Calculated properties

* CaMg2LaAg4 (space group #166), Va_Ca⁰, periodic cell with 32 atoms: r²SCAN mean outward shift of the defect site's first shell of neighbours -0.610 Å, largest shift of a host atom 1.170 Å